When a zinc substitutional on arsenic in Pt5NiAs in Pmmm (1 of 4 replaced) is calculated with HSE06, the density of states N(E) averaged over approximately E_F ± 0.4 eV is 0.444 states/eV per atom, the cell spin magnetic moment is 0.000 Bohr magnetons and the largest single-site spin moment (m_max) is 1.617 Bohr magnetons. We ran r2SCAN on the (010) surface plane of GaBiO4 in Cmmm (film 10.1 angstroms in thickness) and found that its ionization potential is 7.97 eV. We ran HISS on La4Y4BiSb3 in I4mm and found that its density of states N(E) averaged over approximately E_F ± 0.4 eV is 0.618 states/eV per atom and its ΔH_mix relative to LaYBi (P4/nmm) and LaYSb (P4/nmm) is 1.189 meV per atom. We ran HSE06 on a neutral silver vacancy (next to 9 Ag and 3 Cu) in Ag8Cu in P-31m (27 atoms/cell) (remark: doubtful) and found that its density of states N(E) averaged over approximately E_F ± 0.4 eV is 0.244 states/eV per atom. When a neutral H interstitial in HfIrCu4 in F-43m (24-atom cell) is calculated with PBEsol, the density of states N(E) averaged over approximately E_F ± 0.4 eV is 0.543 states/eV per atom. When a (100)-oriented slab of YCu2Si2 (~8 Å thick, outermost Cu replaced by Ni) is calculated with HSE06, the computed band gap E_g is 0.00 eV. When a gold substitutional on magnesium in MgHgZn4Te6 in P3m1 (1 of 4 replaced) is calculated with PBEsol (remark: doubtful), the cell spin magnetic moment is 0.488 Bohr magnetons and the largest single-site spin moment (m_max) is 0.058 Bohr magnetons. When a neutral germanium-on-silicon antisite defect (site 2 of 4) in ordered Si0.5Ge0.125Sn0.375 in P3m1 (32 atoms/cell) is calculated with PBEsol, the density of states N(E) averaged over approximately E_F ± 0.4 eV is 0.105 states/eV per atom. When the (001) surface plane of RuSeTe in P213 (film 12.3 angstroms in thickness) is calculated with r2SCAN, the E_surf is 0.95 J/m2. When Hf3Rh2PdGaAl2 in Amm2 is calculated with TASK, the density of states N(E) averaged over approximately E_F ± 0.2 eV is 0.377 states/eV per atom. When a 2D sheet of beta-arsenic tritelluride in R-3m (3-layer stack) is calculated with rVV10, the energy of cleavage is 0.49 J/m2. When LaRh3Ga2 in P6/mmm is calculated with r2SCAN, the density of states N(E) averaged over approximately E_F ± 0.4 eV is 0.481 states/eV per atom. When Se5S3 in P1 is calculated with r2SCAN+D3(BJ), the computed band gap E_g is 0.94 eV. We ran HSE06 on a neutral Hg-on-Ag antisite in AgHg2I5 in P1 (32-atom cell) and found that its computed largest energy gap near the Fermi level is 1.823 eV and its computed electronic gap between occupied and empty levels is 0.000 eV. We ran HSE06 on the (100) surface plane of BaZn3Ga in I4mm (film 4.5 angstroms in thickness) and found that its density of states N(E) averaged over approximately E_F ± 0.2 eV is 0.518 states/eV per atom. We ran rVV10 on a 2D sheet of TiNiSnS3 in P21/m (2-layer stack) and found that its computed band gap E_g is 0.00 eV. When the (111) surface plane of YbPb3 in Pm-3m (film 8.3 angstroms in thickness) is calculated with r2SCAN (remark: doubtful), the extent of the slab's atomic coordinates along the surface normal is 5.714 angstrom and the closest atom–atom distance is 3.300 angstrom. We ran HLE17 on the (110) surface plane of SrAuAs in I41md (film 6.2 angstroms in thickness) and found that its conduction band minimum below the vacuum level is 3.65 eV. When ordered CdS0.6Se0.4 in Cm is calculated with MS-B86bl, the computed largest energy gap near the Fermi level is 1.099 eV and the computed electronic gap between occupied and empty levels is 1.099 eV. We ran r2SCAN on a sulfur substitutional on fluorine (site 1 of 3) in BaBOF3 in P21/c (1 of 24 replaced) (remark: doubtful: the cell isn't fully relaxed) and found that its substitution energy E_sub is 6.08 eV. We ran r2SCAN on a neutral gallium interstitial in ordered Ga0.75Al0.25Sb in P-4m2 (32 atoms/cell) and found that its maximum host-atom displacement Δr_max is 0.110 angstrom. We ran r2SCAN+rVV10 on Al substituting for Zn (8-fold site) in Sc5CoZn4 in P4/mmm (1 in 16) (remark: doubtful) and found that its cell spin magnetic moment is 2.213 Bohr magnetons. We ran PET-OMat-S (machine-learned potential) on a neutral zinc vacancy (site 3 of 3) in CaAg2Zn9 in C2/m (supercell size: 36 atoms, reference: pure elements) (remark: doubtful: a label or description may not fit the structure that was computed) and found that its ΔE_f is -0.01 eV. When a neutral Au-on-Pd antisite in Pd3AuP8 in R-3 (24-atom cell, from the pure elements) is calculated with r2SCAN+D3(BJ)+SOC (remark: doubtful: it includes the strain energy of another functional's geometry), the ΔE_f is 1.37 eV.